| Compound | Method | Remark | Result |
|---|---|---|---|
| junction between AlAs1−xPx (x = 0.125) and AlAs, strained to GaAs (001) | HSE06 + SOC | - | CBO (AlAs − AlAs0.875P0.125) 0.0507 eV; VBO (AlAs0.875P0.125 − AlAs) -0.0530 eV; calculated E_g(AlAs0.875P0.125) 1.97 eV; calculated E_g(AlAs) 1.97 eV |
| interface between Nb and Ga2AsP(001) | r2SCAN meta-GGA | - | interfacial energy γ -0.0539 J/m2 |
| monoclinic LaTaO4(001)/zircon-type ZrSiO4(110) heterostructure | r2SCAN+rVV10 with HSE06 band edges | - | VBO (LaTaO4 − ZrSiO4) 1.01 eV; CBO (LaTaO4 − ZrSiO4) -0.477 eV |
| tetragonal CuAl2(110)/C15 YNi2(111) interface | r2SCAN+rVV10 | - | work of interfacial separation 3.64 J/m2; shortest distance across the interface 2.32 Å; contact potential difference Φ(CuAl2) − Φ(YNi2) 0.900 eV |
| Im-3m Na(110) on P63/m Nb3Te4(10-10) | r2SCAN+rVV10 | - | work of interfacial separation 0.938 J/m2; shortest distance across the interface 3.07 Å; contact potential difference Φ(Na) − Φ(Nb3Te4) -1.88 eV |
| hexagonal SrPd5(0001)/cubic SiGe(110) interface | r2SCAN+rVV10 | this method failed a lab check: work of separation | work of interfacial separation 3.88 J/m2 |
| orthorhombic LaYO3(100)/hexagonal MoTe2(0001) heterostructure, lattice match 2 | r2SCAN+rVV10 with HSE06 band edges | - | VBO (LaYO3 − MoTe2) -1.53 eV; CBO (LaYO3 − MoTe2) 3.62 eV |
| cubic Cu3NbSe4(110)/tetragonal CuInS2(110) interface | r2SCAN+rVV10 | - | work of interfacial separation 0.718 J/m2; shortest distance across the interface 2.18 Å; interfacial dipole energy -0.196 eV |